Simulation summary

crystal, space group, system, method, remark, result
4H-SiC, P63mc, "As on Si's site next to Sc on Si's site, in its lowest form at each charge", DD-r2SCAN, not checked against measurements, "(+1/0) level relative to the valence band maximum 0.41 eV; pressure coefficient of the (+1/0) transition level relative to the valence band maximum 4 meV/GPa; pressure coefficient of the (+1/0) transition level relative to the conduction band, as depth below the CBM -1 meV/GPa"
HfZrO4, P21, "interstitial Pd, an ordered alloy", G0W0 from r2SCAN + r2SCAN relaxation energies, a lower state may be missing; less sure for a partly filled d or f shell; the host's gap may be too narrow; not converged with the cell's size; not checked against measurements, (+2/+1) level relative to the valence band maximum 2.46 eV; (+1/0) level relative to the valence band maximum 2.81 eV
m-hafnium oxide, -, "Al at the Hf position next to Al at the Hf position, total magnetic moment 2 μB for q = +2 and 1 μB for q = +1", HISS, the same atoms are lower as another defect; the host itself traps this carrier about as well; this method missed its lab check, (+2/+1) level relative to the valence band maximum 0.92 eV; (+2/+1) level's depth below the conduction band minimum 5.65 eV
hafnon (hafnium silicate), -, "Y at the Hf position next to an O vacancy defect, most stable geometry for each charge state", HSE06, not checked against measurements, "(+1/-1) level relative to the valence band maximum 3.67 eV; pressure coefficient of the (+1/-1) transition level relative to the valence band maximum -11 meV/GPa; pressure coefficient of the (+1/-1) transition level relative to the conduction band, as depth below the CBM 36 meV/GPa"
silicon, -, "N interstitial defect next to an O interstitial defect, total magnetic moment 0 μB for q = +1 and 1 μB for q = 0", DD-r2SCAN, one charge is never the lowest (negative U), (+1/0) level relative to the valence band maximum 0.99 eV; donor ionization energy (+1/0) 0.16 eV
cubic yttrium oxide, "Ia-3, No. 206", "Ni at the Y position, 6-fold O-coordinated Y site, mean distance 2.28 Å, total magnetic moment 1 μB for q = -2 and 0 μB for q = -3, metastable configuration for q = -2", HSE06, it has rearranged away from the named sites, (-2/-3) level relative to the valence band maximum 5.21 eV; (-2/-3) level's depth below the conduction band minimum 0.45 eV
α-Al2O3, R-3c, "Ga on Al's site next to interstitial H, net spin 1 μB at charge -2 and 0 μB at charge -3, in a metastable form at charge -3", HISS, the pair isn't bound at some charges; this method missed its lab check, (-2/-3) level relative to the valence band maximum 8.82 eV; (-2/-3) level's depth below the conduction band minimum 0.62 eV
tetragonal rutile tin dioxide, -, "Sn vacancy defect, total magnetic moment 1 μB for q = -1 and 2 μB for q = -2, metastable configuration at q = -1", HSE06, may be a broken-symmetry spin state; one charge is never the lowest (negative U), (-1/-2) level relative to the valence band maximum 1.65 eV; (-1/-2) level's depth below the conduction band minimum 1.21 eV